Crystal & Space group & System & Functional & Remark & Result \\
\hline
4-atom tin cluster on the (0001) surface of ruthenium & - & lowest in energy among the heaped or upright isomers & r2SCAN+rVV10 & the program warned about an electronic state & shortest intracluster Sn–Sn distance 2.93 Å; nearest-neighbor distance to a surface Ru atom 2.59 Å; cluster net charge from Bader analysis 0.81 e; net spin magnetization of the cluster by Hirshfeld partitioning 0.0 μB; E$_{adh}$, frozen free-cluster reference (positive = bound) 10.05 eV \\
Si(100)(2×1) with 0.5 ML OH and 0.5 ML H paired on each dimer, with OH confined to one side of the row & - & surface O atom (bonded to Si, and to C of the adsorbate; level with the adsorbate-free surface's top heavy atom) beside reacted CF2 (turned into CHF2 (with H from the slab, on O)), surface coverage 0.85 nm⁻² & PBEsol ΔSCF on r2SCAN+rVV10 geometries & other products may be lower & BE(O 1s) relative to E$_{vac}$ of the surface prior to adsorption (single-line experimental calibration) 537.03 eV \\
clean Cu(111) vs. amorphous Al$_2$O$_3$ with 7.2 OH/nm² & - & initial uptake of HfCl4 after the inhibitor acetic acid (100 Pa; a full layer wherever it stays), P$_{prec}$ = 10 Pa & transition-state theory on optB88-vdW//r2SCAN+rVV10 (no better than guessing on published processes) & r2SCAN+rVV10 missed its lab check on sticking probabilities; first steps on ideal surfaces, not a film's selectivity; one patch of a glass that a learned potential made; the slab has a lower form; this approach missed its lab check on selectivity; uptake on Al2O3 is rough; uptake on Cu(111) is rough & log10 of the ratio of the uptake rate on Cu(111) to that on Al$_2$O$_3$ at 150 °C 0.0 \\
B substituting for Si at the metastable form of the coincidence interface of tetragonal MoSi2(110) with O-terminated α-quartz SiO2(0001) & - & Γ = 1/1.59 atoms/nm², 9:7 interface supercell, twisted by 19°, SiO$_2$ lattice strained 4.4% and 4% & r2SCAN & this method missed its lab check; an idealized interface, with no sites tried inside the SiO2; the partner has distorted; the clean interface may be only metastable; the host has moments that may be an artifact; a lower, rearranged form isn't counted; the conductor would break within itself first; the fracture surfaces are metastable; the bare oxygen-rich face may have a lower form & Rice-Wang change in work of separation per solute atom, solute on the MoSi$_2$ fracture surface (negative if embrittling) -0.07 eV; solute-induced change in the work of separation per unit area, with the solute left on the MoSi$_2$ fracture surface -0.01 J m-2 \\
bare Cu(111) & - & ordered monolayer of the alcohol C12H26O (R-OH → RO* + ½ H2, R = dodecyl), 5.21 molecules per nm², 2 per cell & rev-vdW-DF2 & not checked against measurements & ΔE$_{rxn}$ per molecule (vs uncoated surface + gas, negative if favourable) -1.06 eV; reaction energy per unit area relative to the uncoated surface and gas-phase molecules (negative = favorable) -5.5 eV/nm²; work function of the unfunctionalized surface 5.07 eV \\
Si substituting for one Al atom at a depth of 2.4 Å in Al(111) & - & - & r2SCAN+rVV10 on rescaled rev-vdW-DF2 geometries & the same calculation in rev-vdW-DF2 missed its lab check on pure metals & substitution energy E$_{sub}$ (Si on the Al site, elemental solid reference states) 0.52 eV; segregation energy relative to the equivalent site 4.7 Å below the surface (negative if this site is favored) -0.03 eV \\
Cu substituting for Co at the Σ5 (310)[001] symmetric tilt grain boundary in fluorite CoSi$_2$ & - & solute concentration at the boundary of 1 atom/0.89 nm² & RPBE & not checked against measurements; the host has moments that may be an artifact; the fracture surfaces are metastable & ΔW$_{sep}$ per solute atom (Rice-Wang), solute at the most stable site of either fracture surface, negative for embrittlement -0.56 eV \\
adsorbate-free Ir(111) & - & surface Ir atom (bonded to H and 9 Ir, and to C of the adsorbate; level with the adsorbate-free surface's top heavy atom) beside reacted BMe3 (split into C2H6B (on Ir) and CH3 (on Ir)), surface coverage 0.98 nm⁻² & RPBE ΔSCF on r2SCAN+rVV10 geometries & its lab check passed, but had no case like this; other products may be lower & BE(Ir 4f7/2) relative to the Fermi edge with single-line experimental calibration 60.65 eV; Ir 4f7/2 core-level shift with respect to the substrate line -0.16 eV \\
V_N near the interface of coherently strained Al$_{0.25}$Ga$_{0.75}$N on GaN(0001) & - & 1.0 Å into the Al0.25Ga0.75N from interface 1, the Ga face, (0001), of GaN against Al0.25Ga0.75N, total charge +2, reaction: H in the N vacancy → the vacancy + H on a nearby anion & HISS & one path at one site in one model; the products have a lower arrangement; not checked against measurements & E$_{TS}$ − E$_{FS}$ 0.96 eV; energy of reaction (final minus initial state) 1.68 eV \\
a parallel bilayer of HfS2 on GaS in AbbA AbC stacking & - & sites lettered from the bottom, anions in capitals, strained to a common lattice & LDA & not checked against measurements & stacking energy ΔE referenced to AbbA BcA 60.12 meV per unit cell; distance from the top atomic plane of the lower layer to the bottom atomic plane of the upper layer 3.513 Å; electrostatic potential step Δφ across the slab (vacuum above minus below) -183.7 mV \\
GaInZnO$_4$ & R3m & $\mathrm{Fe_{Zn}}$, ordered approximant, q = +2 defect with 4 unpaired e⁻ & HSE06 & its small supercell probably lowers the symmetry & Fe self-force constant along the softest principal axis 21.8 eV/Å²; intermediate principal on-site spring constant k$_{mid}$ of iron 22.1 eV/Å²; largest eigenvalue of the on-site force-constant matrix of Fe 27.8 eV/Å² \\
vacancy-compensated antipolar Pbca-ZrO$_2$ (6.25 cation% Y, 3.12 cation% Ti, 1.56% of O sites vacant) & - & 0 GPa, Zr$_{29}$Y$_2$TiO$_{63}$ quasirandom supercell, single configuration & HSE06 on r2SCAN+rVV10 geometries & not checked against measurements & top of the occupied states relative to that of the polar Pca2_1 phase, anion-aligned -0.17 eV; ΔE$_{CBM}$ vs polar Pca21 phase (anion alignment) 0.33 eV \\